HSE06 (relaxed in HSE06) predicts that Cl on O's site in amorphous In-Ga-Zn oxide (In:Ga:Zn = 1:3:2) (at an O site originally bonded to Ga at 1.82 Å, Zn at 1.99 Å, Zn at 2.00 Å, Zn at 2.02 Å) (remark: a learned potential made the glass; not checked against measurements; one site in one model) has a reaction energy of filling the O vacancy (negative if favourable) (from ½Cl2, charge 0 when empty and +1 when filled, Fermi level at the conduction band minimum) of -1.20 eV and a reaction energy of filling the O vacancy (negative if favourable) (from ½Cl2, charge +2 when empty and +1 when filled, Fermi level at the conduction band minimum) of -1.64 eV.
DFT-PBEsol gives a 3-atom iridium nucleus on the clean monoclinic WO$_3$(001) surface (lowest form found, unreacted with the surface) (remark: the same calculation in r2SCAN+rVV10 missed its lab check; an atom lies within the surface) a binding energy per atom against isolated adatoms (positive if bound) of 0.64 eV and an energy to detach one atom as an isolated adatom of 1.28 eV.
hybrid DFT (HSE06) gives a-In-Sn-Zn-O (In:Sn:Zn = 3:1:2) containing an H_i defect (mean over 4 sites with 1 In + 1 Sn + 1 Zn around the hydroxyl's O) (remark: a learned potential made the glass; not checked against measurements) a lowest single-hop barrier (charge +1, the proton moves to another O) of 0.56 eV.
optB88-vdW//rev-vdW-DF2 predicts that the cleavage of cyclo[C(CH$_3$)(SiCl)CHCHCHCH]* to cyclo[C(CH$_3$)(Si)CHCHCHCH]* + Cl* on HfSi(210), Si termination, with axis lengths b < c < a (remark: not checked against measurements) has a reaction energy (each species adsorbed separately) of 0.10 eV.
DFT (r2SCAN) predicts that a Ga atom (bonded to 4 O; 3.14 Å from the defect) at an O vacancy holding two H (charge 0; as two H on metals; the missing O was bonded to 2 Ga and 1 Zn; nearest metals Ga at 1.8 Å, Zn at 2.0 Å, Zn at 3.0 Å, Zn at 3.1 Å and Ga at 3.2 Å) in a-GaZnO (Ga:Zn = 1:1) (remark: such values missed their lab check; a learned potential made the glass; includes a lasting rearrangement of the glass) has a quadrupole coupling C_Q of ⁷¹Ga of 18.2 MHz and a field-gradient asymmetry η of 0.20.
HSE06 on r2SCAN geometries predicts that an O atom (neighbours Zn at 1.90 Å (which has 4 O), Zn at 1.92 Å (4 O), Zn at 1.96 Å (4 O), Zn at 2.34 Å (4 O); 2.35 Å from the defect) at an O vacancy (charge 0; the missing O was bonded to 1 Ga and 3 Zn; nearest metals Zn at 1.5 Å, Ga at 1.6 Å, Zn at 2.0 Å, Zn at 2.7 Å and Zn at 3.5 Å) in amorphous multicomponent oxide with In, Ga and Zn cations in a mole ratio of 1:3:6 (remark: such values missed their lab check; a learned potential made the glass) has a quadrupole coupling C_Q of ¹⁷O of 1.67 MHz and a field-gradient asymmetry η of 0.54.
hybrid DFT (HSE06) gives Mo$_\text{Sn}$ in cassiterite (tin dioxide) (charge 0, spin 1, about C2h symmetry) a net spin on all the Mo atoms of 1.62 electrons, a net spin on all the O atoms of 0.32 electrons and a net spin on all the Sn atoms of 0.06 electrons.
PBEsol ΔSCF on r2SCAN+rVV10 geometries gives a C atom (in C11H19O2; bonded to 4 C; one of 2 alike) of reacted 2,2,6,6-tetramethyl-3,5-heptanedione (enol) (split into C11H19O2 (on Mo) and H (on O)) on Mo(110), with half a layer of O in threefold hollows (2×1) (coverage 0.55 per nm²) (remark: its lab check passed, but had no case like this; other products may be lower) a core-level C 1s binding energy (from the Fermi level, calibrated to one measured line) of 285.55 eV.
CCSD(T)//ωB97X-D3(BJ) gives the gas-phase dissociative ionization e⁻ + SiBr(OMe)3 → Si(OMe)3⁺ + Br + 2 e⁻ (remark: not checked against measurements) a thermochemical threshold energy at 0 K of 10.45 eV.
HSE06 on r2SCAN+rVV10 geometries predicts that Si/Ce co-doped tetragonal HfO$_2$ (P42/nmc) with 3.12% Si and 3.12% Ce on the cation sites (stress-free, one quasi-random Hf30SiCeO64 cell) (remark: the same calculation in r2SCAN+rVV10 missed its lab check; the tetragonal cell is distorted, and is tetragonal only on average) has an energy relative to the polar Pca21 phase of 0.7 meV per formula unit.
PBEsol on r2SCAN geometries predicts that vacancy-mediated In diffusion in ruthenium monosilicide (RuSi) (Pm$\bar{3}$m) (on Si's site, paired with a vacancy of Si) (remark: not checked against measurements; activation energies built on it missed their lab check) has a migration barrier (in all three dimensions) of 2.34 eV and a top of the highest hop in which the guest moves (above the lowest guest-vacancy pair) of 2.34 eV.
r2SCAN+rVV10 with HSE06 band edges gives Rh on Cd's site in Mg3CdTe4 (P-43m) (an ordered alloy) a lowest stable charge of -1 e.
r2SCAN on HSE06 geometries gives Cu$_\text{Hf}$ in hafnium silicate (HfSiO$_4$) (I4$_1$/amd) (charge +1, spin 2, about C1 symmetry, nucleus: Si with 4 O at 1.60 to 1.71 Å, 4.11 Å from the atom with the most spin) (remark: a lower, rearranged state exists; the isotropic part lacks core polarization) an isotropic ²⁹Si hyperfine coupling a of 7.37 MHz and an axial ²⁹Si hyperfine coupling b (A∥ = a + 2b) of -0.32 MHz.
DFT (r2SCAN) gives P-4m2 Si$_3$Ge with 7.5×10²⁰ Mg atoms/cm³ occupying 2.08% of the Si positions (ordered alloy, periodic array of neutral dopants, site beside 2 Si and 2 Ge, at the undoped r2SCAN lattice, site symmetry mm2, no spin-orbit coupling) (remark: not checked against measurements; its carriers are neither clearly free nor bound; the valence band edge is ill-defined) a calculated mean energy of the impurity band in the gap (above the valence band edge) of 0.09 eV, a calculated bottom of the impurity band in the gap (above the valence band edge) of -0.07 eV, a calculated top of the impurity band in the gap (above the valence band edge) of 0.27 eV, a filling of the impurity band in the gap of 24 %, a share on Mg of the impurity band in the gap of 4 % and a share on Mg's neighbors of the impurity band in the gap of 31 %.
DFT (r2SCAN) gives Cl$_\text{i}$ in tungsten mononitride (WN) (Pm$\bar{3}$m) (most stable site, Cl takes a site of N and pushes that atom out, Cl next to 4 W and 8 N, host N displaced off the lattice sites) a vibrational energy ħω of Cl in the fixed host (lowest of three modes) of 18 meV, a vibrational energy ħω of Cl in the fixed host (middle of three modes) of 56 meV and a vibrational energy ħω of Cl in the fixed host (highest of three modes) of 57 meV.
harmonic transition-state theory on optB88-vdW//rev-vdW-DF2 predicts that the reaction CH3CH2CH2CH* → CH3CH2CH2C* + H* on Al-terminated Ni2Al3(10-11) (remark: the same calculation in rev-vdW-DF2 missed its lab check on barriers) has a log10 of the forward rate constant in s⁻¹ (200 °C) of -0.2, a log10 of the forward rate constant in s⁻¹ (300 °C) of 2.1, a log10 of the forward rate constant in s⁻¹ (400 °C) of 3.8 and a log10 of the backward rate constant in s⁻¹ (300 °C, per site at unit coverages) of -2.9.
PBE0-D3(BJ)/SMD//B3LYP-D4 gives oxidation of the Ge-H bond of GeH(SiH$_3$)$_2$-H (SiGe cluster model) by H$_2$O$_2$(aq) with NH$_3$(aq) (3 further explicit waters, etchant at 1 mol/L, its parts already together, one-step oxidation) (remark: this method missed its lab check) a Gibbs energy of the reactant complex relative to the separated reactants (25 °C) of 25.3 kJ/mol, a Gibbs energy of the transition state relative to the separated reactants (Ge-O forms, H-O forms, Ge-H breaks, O-O breaks and H transfer, 25 °C) of 128.2 kJ/mol and a Gibbs energy of the product complex relative to the separated reactants (25 °C) of -326.9 kJ/mol.
PBE0-D3(BJ)//ωB97X-D3(BJ) predicts that the gas-phase reaction SiF(CH$_3$)$_3$ + HF → SiF$_2$(CH$_3$)$_2$ + CH$_4$ has a reaction enthalpy at 298 K of -149.3 kJ/mol.
r2SCAN+rVV10//rev-vdW-DF2 gives the reaction CHNH* → CH* + NH* on Al/Ni-terminated NiAl(110) precovered with 5.3 Al(CH$_3$) per nm² (0.94 nm² cell) (remark: the same calculation in rev-vdW-DF2 missed its lab check on clean surfaces' barriers; an adsorbed state may be short-lived) a reverse activation barrier from the separately adsorbed products of 1.40 eV.
DFT (r2SCAN) predicts that an ordered alloy formed by replacing 1 out of every 16 Cu atoms with Nb in copper (Cu) (Fm$\bar{3}$m) (neutral Cu15Nb cell of symmetry Im-3m, in tension along [110], other stresses relaxed) has a true tensile stress (at 1% tensile strain) of 1.22 GPa, a true tensile stress (at 2.5% tensile strain) of 2.59 GPa, a true tensile stress (at 5% tensile strain) of 3.91 GPa, a true tensile stress (at 6.2% tensile strain) of 4.10 GPa, a true tensile stress (at 7.5% tensile strain) of 4.01 GPa and a true tensile stress (at 10% tensile strain) of 2.62 GPa.
LAK on r2SCAN geometries gives a Ga atom (neighbours O at 1.83, 1.92, 1.94 and 1.99 Å; H at 1.70 Å; nearest metal Ga at 2.97 Å; 1.7 Å from the defect) at an O vacancy holding two H (charge 0; as two H on metals; the missing O was bonded to 2 In, 1 Ga and 1 Zn; nearest metals Zn at 2.1 Å, In at 2.2 Å, Ga at 2.3 Å, In at 2.4 Å and In at 3.3 Å) in amorphous In-Ga-Zn oxide (In:Ga:Zn = 1:2:1) (remark: such values missed their lab check; a learned potential made the glass) a quadrupole coupling C_Q of ⁷¹Ga of -21.9 MHz and a field-gradient asymmetry η of 0.69.
RPBE on r2SCAN geometries predicts that Nb$_\text{Ni}$ in nickel disilicide (NiSi$_2$) (Fm$\bar{3}$m) (rich limits set by the pure elements or spontaneous vacancies, ignoring other compounds) (remark: not checked against measurements) has a solution energy (Ni-rich, Nb from bulk Nb) of 2.56 eV and a solution energy (Si-rich, Nb from bulk Nb) of 1.63 eV.
PBEsol on HSE06 geometries predicts that the (H$_\text{i}$–Y$_\text{Hf}$) defect complex in polar orthorhombic hafnium oxide (Pca2$_1$) (charge +1, spin 1/2, about C1 symmetry, nucleus: Hf with 7 O at 2.03 to 2.31 Å, 4.53 Å from the atom with the most spin) (remark: the electron may be partly the host's own) has a net spin on the atom (in its Voronoi cell) of 0.001 electrons.
DD-RSH-CAM gives Sc$_\text{Si}$ in quartz (silica) (P3$_2$21) (remark: the carriers may be the host's own; a charge may not be stable; this method missed its lab check) a highest stable charge of 3 e.